W2TiSiC4 (P3m1) by BEEF-vdW => formation enthalpy 0.2 eV/atom
ScMnNiPt (#216), on the lattice of ScMnRhPt by DFT-LDA => DOS within ~0.2 eV of E$_F$ 0.737 states/eV per atom, average band velocity magnitude at E$_F$ 4.160 10⁵ m/s, near-E$_F$ spin polarization -24.09 %, max. atomic spin moment m$_s$ 3.600 μB
ZrAu$_5$P (#123) by vdW-DF3-opt2 => DOS within ~0.2 eV of E$_F$ 0.577 states/eV per atom
Ga2Al4P3N3 (P3m1) by HISS => calculated direct gap E$_g$,dir 0.765 eV